DFT results

## CdIn4As4Se [R3m], C on As's site, site 3a at 0 0 0.25
DD-RSH-CAM results
acceptor ionization energy (0/-): 0.04 eV
E_c − ε(0/-): 0.49 eV